Simulation summary

DFT-HSE06 predicts that oxygen vacancy (V_O) close to the interface between amorphous La2O3 and amorphous HfO2 (0.5 Å into the amorphous La2O3 from interface 1, total charge 0, reaction: the O vacancy + H2 → 2 H on its cations) (remark: one path at one site in one model; the H2 is bound to the site; a doubtful saddle; no saddle lies above both ends; not checked against measurements) has an ETS − E(site⁰) − E(H2, gas) of 0.29 eV.
RPBE gives an oxygen vacancy (V_O) in the vicinity of the β-Ga2O3(-201)/amorphous SiO2 interface (5.1 Å into the amorphous SiO2 from interface 1, total charge 0, reaction: Si-Si + H2 → Si-H + H-Si) (remark: one path at one site in one model; not checked against measurements) an ETS − E(site⁰) − E(H2, gas) of 2.52 eV and an EFS relative to neutral site + H2(g) of 0.16 eV.